- YScGe2 in Pm: LDA (VWN) (remark: doubtful: it includes the strain energy of another functional's geometry) energy of mixing from ScGe and YGe in the Cmcm structure 30.90 meV/atom